Computed values

Calculations on the CdIn2SnAs4(110) surface in I-42m with r2SCAN yield a specific surface energy of 0.57 J/m2. Calculations on the (101) surface of Tl2SeCl4 in P4/mmm with r2SCAN yield a specific surface energy of 0.12 J/m2. Calculations on the LaHTe(11-20) surface in P-6m2 with r2SCAN yield a specific surface energy of 0.82 J/m2. Calculations on the SrRh6Si4(11-20) surface in P-6m2 with r2SCAN yield a specific surface energy of 2.03 J/m2. With r2SCAN, we obtain for the PbTi3O7(011) surface in P21/m a specific surface energy of 0.70 J/m2. With r2SCAN+rVV10, we obtain for the As2S5(001) surface in P21/c a specific surface energy of 0.17 J/m2. Calculations on the (103) surface of RaCu2O2 in I41/amd with r2SCAN yield a specific surface energy of 0.66 J/m2. Calculations on the (102) surface of Ti3CO2 in Fddd with r2SCAN yield a specific surface energy of 1.64 J/m2. With r2SCAN, we obtain for the BaRh2Si2(110) surface in P21/c a specific surface energy of 1.02 J/m2. With r2SCAN, we obtain for the (112) surface of Sr2RhHfO6 in P21/c a specific surface energy of 1.43 J/m2. Calculations on the (210) surface of InBi in F-43m with r2SCAN+rVV10 yield a specific surface energy of 0.53 J/m2. Calculations on the YFe4Al(111) surface in F-43m with r2SCAN yield a specific surface energy of 1.76 J/m2. Calculations on the TiNi6Ga(001) surface in P4/mmm (treated as non-magnetic) with PBEsol yield a specific surface energy of 2.31 J/m2. With PBEsol, we obtain for the Na2Sr2Ag15(11-23) surface in R-3m a specific surface energy of 0.85 J/m2. With r2SCAN+rVV10, we obtain for the Nb6MoRu(11-20) surface in R-3m a specific surface energy of 2.79 J/m2. Calculations on the Mg3HgTe4(110) surface in I-42m with r2SCAN+rVV10 yield a specific surface energy of 0.41 J/m2.